Crystal  Space group  System  Method  Remark  Result
InAl₇Pd₂Ce  Cm  -  rVV10  -  density of states N(E) averaged over approximately EF ± 0.4 eV 0.670 states/eV per atom; spin polarization near the Fermi level 45.71 %; maximum site-projected spin moment 0.720 μ_B
Cu₄Mg₂Si₂S₂SbTe₅  P1  dopants on nearby sites  r²SCAN+D4+SOC  doubtful: it includes the strain energy of another functional's geometry  E_int of the pair (< 0 for attraction) -0.242 eV
BiScK₂Te₄  P2/m  -  TASK  -  calculated width of the largest electronic gap close to EF 2.258 eV; calculated E_LUMO − E_HOMO 2.258 eV
ScNiAl2  Cmcm  (001) surface, 13.3 Å film  SevenNet-0 (machine-learned potential)  -  surface energy γ 1.52 J/m2